First-principles data

fergusonite NbYO₄, vanadium incorporated on the yttrium sublattice, substitution level 1/8 | PBEsol | substitution energy 5.70 eV
Ga₃In₃P₂As₄ (space group P1), Se_As defect (site 3 of 4), substitution level 1/8 | MS0 (remark: doubtful: it includes the strain energy of another functional's geometry) | substitution energy 0.06 eV
Zr₂Si (space group I4/mcm), Pb_Si defect, substitution level 1/8 | PBEsol | substitution energy 2.27 eV
GaHg₂CuTe₄ (space group I4̄2m), Sb_Te defect, substitution level 1/16 | mBEEF (remark: doubtful: it includes the strain energy of another functional's geometry) | substitution energy 0.76 eV
Mg₂SiO₄ (space group P3̄m1), As_Si defect, substitution level 1/6 | mBEEF (remark: doubtful: it includes the strain energy of another functional's geometry) | substitution energy 6.57 eV
PdSi2P3 (space group Imm2), S substituting for P (next to 2 Pd and 2 Si), 1 in 15 | HSE06 | substitution energy 0.11 eV
beta1-Cu3Al (space group Fm-3m), Pt substituting for Al, 1 in 8 | HSE06 (remark: doubtful) | substitution energy 0.24 eV
Al₃Cu₃Pt (space group R3m), Hg_Al defect (next to 9 Al and 3 Pt), substitution level 1/12 | r2SCAN+SOC (remark: doubtful: it includes the strain energy of another functional's geometry) | substitution energy 1.45 eV
ordered ZnSnP₀.₅Sb₁.₅ (space group C2), Cu_Zn defect, substitution level 1/8 | SOGGA (remark: doubtful: it includes the strain energy of another functional's geometry) | substitution energy 0.39 eV
ordered Ga₀.₇₅Al₀.₂₅Sb (space group P4̄m2), Zn_Ga defect (site 1 of 2), substitution level 1/12 | LDA (remark: doubtful: it includes the strain energy of another functional's geometry) | substitution energy 0.60 eV
Sr2SnO4 (space group P42/ncm), Hf substituting for Sn, 1 in 4 | LDA (remark: doubtful: it includes the strain energy of another functional's geometry) | substitution energy -6.25 eV
fluorite-type NiSi₂, Ag_Si defect, substitution level 1/16 | GAM | substitution energy 1.93 eV
GaNi₂Si (space group P4/mmm), Zn_Ni defect, substitution level 1/16 | LDA (remark: doubtful: it includes the strain energy of another functional's geometry) | substitution energy 2.21 eV
HfCaLi₂F₈ (space group I4̄), Cl_F defect (next to 1 Hf and 1 Li), substitution level 1/32 | r2SCAN (remark: doubtful: the cell isn't fully relaxed) | substitution energy 3.23 eV
RuN2 (space group Pnnm), Br substituting for N, 1 in 16 | HSE06 | substitution energy 2.46 eV
ordered Hf₀.₇₅Zr₀.₂₅S₀.₂₅Se₁.₇₅ (space group P3m1), Sb_Se defect (site 7 of 7), substitution level 1/21 | r2SCAN+D3(BJ) | substitution energy 2.97 eV